{"formula": "Ba2AgAlS4", "sg": "P-1", "xc": "DFT-HSE06", "calculated min. direct gap [eV]": 3.50}